## bare Cu(111) slab, reaction [C6H6N]* + SiH3(NSi2H6) → NSi2H6* + [C6H6N]SiH3 at a full inhibitor layer of aniline (bound by aniline → C6H6N* + ½ H2; 5.4 per nm²), 1.48 nm² surface unit cell, gas-phase pressure of 10 Pa
transition-state theory on r2SCAN+rVV10 results
remark: not checked against measurements; a surface atom is drawn up, over an unknown barrier; an inhibitor lifts off the surface, over an unknown barrier; from a constrained structure, not a true saddle; the final products' energy is unknown; with estimated vibrations
lg(r<sub>net</sub> / s⁻¹) per site, competing pathways excluded, T = 150 °C: -32.2
lg(r<sub>net</sub> / s⁻¹) per site, competing pathways excluded, T = 250 °C: -26.4
lg(r<sub>net</sub> / s⁻¹) per site, competing pathways excluded, T = 350 °C: -22.5

## amorphous SiO<sub>2</sub> surface bearing 4.1 OH groups per nm², reaction O-H* + NiCp2 → O-Ni(C5H5)* + CpH (NiCp2 = bis(cyclopentadienyl)nickel), 1.45 nm² of surface per supercell
optB88-vdW//r2SCAN+rVV10 results
remark: not checked against measurements; its electronic state is in doubt; one patch of a glass that a learned potential made; the reference surface relaxed to a lower form; the slab has a lower form
energy change of reaction from isolated reactants to adsorbed products: -0.67 eV
desorption energy of the gaseous by-product: 0.88 eV

## amorphous HfO<sub>2</sub> surface bearing 6.7 OH groups per nm², reaction O-H* + HfCl4 → O-HfCl3* + HCl at a full inhibitor layer of pinacolborane (bound by HBpin + H* → BC6H12O2* + H2; 3.3 per nm²), less one molecule per cell,, 1.19 nm² surface unit cell, gas-phase pressure of 10 Pa
transition-state theory on HSE06-D3(BJ)//r2SCAN+rVV10 results
remark: not checked against measurements; from a constrained structure, not a true saddle; one patch of a glass that a learned potential made; the rate leaves out the wait in a deeper state, so may be far too fast; the top may be a constrained point on the way into the layer; with estimated vibrations
lg(r<sub>net</sub> / s⁻¹) per site, competing pathways excluded, T = 150 °C: 4.2
lg(r<sub>net</sub> / s⁻¹) per site, competing pathways excluded, T = 250 °C: 4.1
lg(r<sub>net</sub> / s⁻¹) per site, competing pathways excluded, T = 350 °C: 4.0

## bare Co(0001) slab, reaction Hf(OiPr)4 → C12H27HfO4* + H* (by C-H scission; Hf(OiPr)4 = tetraisopropoxohafnium), 1.47 nm² of surface per supercell
RPBE//r2SCAN+rVV10 results
remark: not checked against measurements
energy change of reaction from isolated reactants to adsorbed products: 1.54 eV

## pristine TiN(100), reaction Ru(tmm)(CO)3 → Ru(tmm)(CO)2* + CO* (Ru(tmm)(CO)3 = tricarbonyl(trimethylenemethane)ruthenium) at a full inhibitor layer of butanoic acid (bound by nPrCOOH → C4H7O2* + ½ H2; 5.6 per nm²), 1.78 nm² surface unit cell, gas-phase pressure of 10 Pa
transition-state theory on r2SCAN+rVV10 results
remark: not checked against measurements; from a constrained structure, not a true saddle; its electronic state is in doubt; with estimated vibrations
Arrhenius activation energy of the surface reaction starting from the adsorbed state at 250 °C: 4.62 eV
log10 of the prefactor of the reaction from the adsorbed state in s⁻¹ at 250 °C: 11.3
log10(k/s⁻¹) from the adsorbed state at 250 °C: -33.3

## amorphous Si<sub>3</sub>N<sub>4</sub> with 4.3×10¹⁴ cm⁻² NH<sub>2</sub> and 4.3×10¹⁴ cm⁻² NH, H2 adsorbed on a full inhibitor layer of butyltrihydroxysilane (bound by Si(nBu)(OH)3 + NH2* → SiC4H11O3* + NH3; 3.4 per nm²), 1.16 nm² of surface per supercell
ωB97M-V//r2SCAN+rVV10 results
remark: r2SCAN+rVV10 missed its lab check on layers' densities and losses; one patch of a glass that a learned potential made; the slab has a lower form
molecular adsorption energy (negative if bound): -0.07 eV

## OH-terminated a-MoO<sub>3</sub> (4.1 OH/nm²) as a model for molybdenum native oxide, MoO2Cl2 adsorbed on a full inhibitor layer of ethanol (bound by EtOH + OH* → C2H5O* + H2O; 3.4 per nm²), 1.46 nm² of surface per supercell
ωB97M-V//r2SCAN+rVV10 results
remark: not checked against measurements; one patch of a glass that a learned potential made
molecular adsorption energy (negative if bound): -0.74 eV

## bare W(110), MoO2Br2 adsorbed on a full inhibitor layer of (dimethylamino)trimethylsilane (bound by SiMe3(NMe2) → SiC5H14N* + ½ H2; 2.0 per nm²), less one molecule per cell,, 1.48 nm² cell, gas at 10 Pa
transition-state theory on optB88-vdW//r2SCAN+rVV10 results
remark: not checked against measurements; with estimated vibrations
log10 θ<sub>mol</sub>,eq (fractional, non-reactive) at 400 °C: 0.0